We ran r2SCAN meta-GGA on an O atom (bonded to 2 In and 1 Ga; 2.57 Å from the defect) at an O vacancy holding one H (charge -1; as H on metal; the missing O was bonded to 2 In and 1 Ga; nearest metals Ga at 1.7 Å, In at 2.6 Å, Ga at 3.2 Å, Zn at 3.3 Å and In at 3.5 Å) in low-density amorphous InGaZnO4 (4.75 g/cm³) (remark: not checked against measurements; a learned potential made the glass; it may ionize in a larger cell; metals trap two of the electrons, and in HSE06 such forms are almost never as stable as charge +1; without the cell's charged background, about 0.2 eV higher per unit of positive charge; with the core hole its sign may differ) and found that its initial-state O 1s binding-energy shift (relative to its element's mean in the defect-free film) is -0.61 eV and its initial-state O 1s binding-energy shift (relative to the same atom without the defect) is -0.50 eV.